First-principles data

[r2SCAN] TiFe2Co (space group F-43m): colour CIELAB (L*) = 80, colour CIELAB (a*) = -4, colour CIELAB (b*) = 3, colour CIELAB (C*) = 5
[r2SCAN] monoclinic Sc2W2C3 (space group No. 12): formation energy = -0.5 eV/atom
[r2SCAN+rVV10] monoclinic Sr3O2Cl2 (space group No. 12): electron mass (along b) = 0.42 m_e, electron mass (at 17° from a) = 0.43 m_e, electron mass (at 17° from the normal to the ab plane) = 0.47 m_e
[r2SCAN] hexagonal Hf4InC2S (space group No. 187): colour CIELAB (L*) = 74, colour CIELAB (a*) = 1, colour CIELAB (b*) = 5, colour CIELAB (C*) = 5
[r2SCAN] hexagonal ErPtIn (space group No. 189): electrons per atom (filled shells, Er 5d) = 2.1, band centre from the Fermi level (filled shells, Er 5d) = -2.69 eV, electrons per atom (filled shells, Pt 5d) = 9.0, band centre from the Fermi level (filled shells, Pt 5d) = -3.45 eV, electrons per atom (filled shells, In 5s) = 1.1, band centre from the Fermi level (filled shells, In 5s) = -6.06 eV
[r2SCAN+rVV10] monoclinic C8H13I2NO (space group No. 4): distance to the next valence band = 0.00 eV
[r2SCAN] orthorhombic Ta4Nb3W (space group No. 53): plasma frequency = 7.64 eV, rms Fermi velocity = 5.82 ×10⁵ m/s, resistivity times mean free path = 5.16 ×10⁻¹⁶ Ω m², lowest plasma frequency = 7.62 eV, highest plasma frequency = 7.67 eV, resistivity times mean free path along best axis = 5.13 ×10⁻¹⁶ Ω m²
[r2SCAN shifted to the HSE06 gap+SOC] zavaritskite (bismuth oxide fluoride): onset of direct absorption at 1 per μm = 4.00 eV, calculated onset above band gap = 0.64 eV, onset of direct absorption at 10 per μm = 4.73 eV, direct absorption at 589 nm = 0.00 per μm, efficiency of an ideal solar cell 0.5 μm thick by direct absorption = 0.1 %
[HSE06] monoclinic NaNdP4O12 (space group No. 14) (remark: 4f levels left out): calculated least direct gap = 7.68 eV
[HSE06] tetragonal K3TlI4 (space group No. 139): calculated least direct gap = 3.60 eV, calculated band gap with spin-orbit coupling = 3.03 eV, calculated least direct gap with spin-orbit coupling = 3.03 eV
[r2SCAN] tetragonal ordered Hf0.5Ti2.5In (space group No. 139): largest spin moment within a sphere = 1.09 μB
[r2SCAN] cubic Pd7Ga (space group No. 225): interband ε2 (0.5 eV) = 181, interband ε2 (0.75 eV) = 100, interband ε2 (1 eV) = 53, interband ε2 (1.25 eV) = 32, interband ε2 (1.5 eV) = 30, interband ε2 (2 eV) = 17
[r2SCAN] hexagonal Zr2Mn3Ga (space group No. 194): mean Bader charge (Zr) = 1.14 e, mean Bader charge (Mn) = -0.41 e, mean Bader charge (Ga) = -1.05 e
[r2SCAN] orthorhombic Mg6PtCu5 (space group No. 65): plasma frequency = 7.30 eV, rms Fermi velocity = 10.2 ×10⁵ m/s, resistivity times mean free path = 9.71 ×10⁻¹⁶ Ω m², lowest plasma frequency = 7.04 eV, highest plasma frequency = 7.53 eV, resistivity times mean free path along best axis = 9.24 ×10⁻¹⁶ Ω m²
[r2SCAN+rVV10] trigonal PtP2O6F2 (space group No. 147): electron effective mass = 11.00 m_e
[r2SCAN] BiInSnO6 (space group P42nm): electron density of states mass = 0.17 m_e, effective density of conduction states at 300 K = 1.7e+18 per cm³, distance to the next conduction band = 2.12 eV, hole mass = 1.8 m_e, hole density of states mass = 1.7 m_e, effective density of valence states at 300 K = 5.4e+19 per cm³
[r2SCAN] tetragonal La2TiZnAs2O2 (space group No. 115): volume = 19 Å³/atom
[r2SCAN] cubic perovskite sodium niobium oxide: mean Bader basin volume (Na) = 8.9 Å³, mean Bader basin volume (Nb) = 8.7 Å³, mean Bader basin volume (O) = 14.6 Å³
[HSE06] cubic Pb2Gd2O7 (space group No. 227): calculated least direct gap = 2.26 eV, calculated band gap with spin-orbit coupling = 2.23 eV
[r2SCAN+SOC] orthorhombic Fr2PtP2 (space group No. 63): valence spin splitting = 0.00 meV, valence spin splitting coefficient α = 0.00 eV Å, conduction spin splitting = 0.00 meV, conduction spin splitting coefficient α = 0.00 eV Å
[r2SCAN+rVV10] monoclinic C8H10O8P2U (space group No. 14): bulk modulus = 20 GPa
[r2SCAN] tetragonal Sr2Au3Zn4In (space group No. 115): formation energy = -0.5 eV/atom
[r2SCAN] monoclinic Li3Y2PaS6 (space group No. 12): formation energy = -2.0 eV/atom
[r2SCAN] AgAu14Ge (space group Amm2): calculated band gap with spin-orbit coupling = 0.00 eV